First-principles data

Formula, Space group, System, Theory, Result
Ta2TiW5, "Pmm2, #25", -, r²SCAN, DOS near EF (about ±0.2 eV) 0.867 states/eV per atom
LaSF, "R-3m, #166", -, r²SCAN, total energy with respect to the P4/nmm structure 105.8 meV/atom
FeTaO4, "I-4m2, #119", "-3.6% biaxial strain in (001), no Poisson relaxation", PET-OMat-S (machine-learned potential), highest Γ-point phonon frequency of the simulation cell 1012 cm⁻¹; strain energy per atom 53.12 meV/atom; ⟨σ∥⟩ (tension positive) -20.14 GPa
Sc3CuRh2Ga3, P-62m, -, GGA-PBEsol, phonon-limited in-plane resistivity ρab at room temperature 55.54 uOhm cm; phonon-limited resistivity along the c axis at room temperature 22.35 uOhm cm; λe-ph 0.389; electron mean free path λ (300 K) 5.162 nm